{"compound": "TiSnS3", "space_group": "P2_1/m", "method": "r²SCAN+rVV10", "reflectance at a wavelength of 450 nm [%]": 35, "reflectance at a wavelength of 550 nm [%]": 31, "reflectance at a wavelength of 633 nm [%]": 40, "reflectance at a wavelength of 650 nm [%]": 41}
{"compound": "ZrIrSi2", "space_group": "Cmcm", "method": "DFT-r2SCAN", "ρλ figure of merit along the worst transport axis [×10⁻¹⁶ Ω m²]": 24.3}
{"compound": "Na4Sn2Si3O12", "space_group": "R-3c", "method": "DFT-r2SCAN", "ΔE_hull [meV atom⁻¹]": 5, "cohesive energy per atom [eV per atom]": 5.25, "ρ_calc [g cm⁻³]": 3.88, "ΔH_f (incl. SOC) [eV per atom]": -2.438}
{"compound": "LaCu11Al", "space_group": "C2/m", "method": "DFT-r2SCAN", "CIE L*": 83, "CIELAB red-green coordinate a*": 5, "CIE b*": 6, "chroma (C*_ab)": 8}
{"compound": "Rb2TlErF6", "space_group": "P2_1/c", "method": "r²SCAN shifted to the HSE06 gap", "remark": "4f levels left out", "E_onset (direct absorption, α = 1/μm) [eV]": 6.40, "computed E_onset − E_g [eV]": 0.01, "E_onset (direct absorption, α = 10/μm) [eV]": 6.51, "589 nm absorption coefficient due to k-conserving transitions [per μm]": 0.00, "photovoltaic efficiency limit of a 0.5 μm film from direct optical transitions [%]": 0.0}
{"compound": "Rb2LiNiF6", "space_group": "I4/mmm", "method": "r²SCAN+U", "hole effective mass in the ab plane [mₑ]": 4.9, "m_h* along c [mₑ]": 1.4}
{"compound": "BaAu2Al2", "space_group": "I4/mmm", "method": "DFT-r2SCAN", "unscreened plasma frequency [eV]": 5.36, "root-mean-square Fermi velocity [×10⁵ m/s]": 6.66, "ρ_0 × λ [×10⁻¹⁶ Ω m²]": 12.6, "smallest principal plasma frequency [eV]": 4.60, "largest intraband plasma frequency [eV]": 5.71, "figure of merit ρλ along the optimal transport axis [×10⁻¹⁶ Ω m²]": 10.8}
{"compound": "C23H32O6", "space_group": "P1", "method": "r²SCAN+rVV10", "splitting of the top two valence bands [eV]": 0.10}
{"compound": "C15H11ClO2", "space_group": "P2_1", "method": "r²SCAN+rVV10", "splitting of the top two valence bands [eV]": 0.00}
{"compound": "MnNbSe4", "space_group": "P2/m", "method": "r²SCAN+rVV10", "remark": "metallic, and in good metals electrons carry most of the heat", "B/G": 1.80, "longitudinal acoustic velocity [km/s]": 3.26, "v_t [km/s]": 1.84, "Debye-averaged speed of sound [km/s]": 2.05, "θ_D [K]": 216, "amorphous limit of the lattice thermal conductivity [W/m·K]": 0.49}
{"compound": "VNi5In", "space_group": "P4/mmm", "method": "DFT-r2SCAN", "CIE L*": 87, "CIELAB red-green coordinate a*": -1, "CIE b*": 2, "chroma (C*_ab)": 3}
{"compound": "Rb2ScUSe4", "space_group": "P2/m", "method": "r²SCAN+rVV10", "V_zz(Sc) [×10²¹ V/m²]": 0.74, "asymmetry parameter of the electric field gradient at Sc": 0.74, "magnitude of the Sc quadrupole coupling constant [MHz]": 3.94, "frequency of the uppermost Sc NQR line [MHz]": 0.796}
{"compound": "NaOs2O2Br6", "space_group": "Immm", "method": "r²SCAN+rVV10", "mean atomic volume [Å3/atom]": 22.8}
{"compound": "ordered Hf0.5Zr1.5Rh", "space_group": "P4mm", "method": "DFT-r2SCAN", "average interband ε₂ between 800 and 2500 nm": 39}
{"compound": "Ca2MnSbO6", "space_group": "P21/m", "method": "r²SCAN+U", "m_e* along b [mₑ]": 0.51, "effective electron mass in the c direction [mₑ]": 4.7}
{"compound": "FeNi9Cu2", "space_group": "P4/mmm", "method": "DFT-r2SCAN", "V_zz(Fe) [×10²¹ V/m²]": -0.45, "asymmetry parameter of the electric field gradient at Fe": 0.00, "V_zz(Cu) [×10²¹ V/m²]": 0.27, "asymmetry parameter of the electric field gradient at Cu": 0.00, "magnitude of the Cu quadrupole coupling constant [MHz]": 1.42, "frequency of the uppermost Cu NQR line [MHz]": 0.712}